DFT results

| Crystal | Symmetry | Method | Compression modulus [GPa] |
|---|---|---|---|
| PtSi | P6_3mc, hexagonal | PBE | 102 |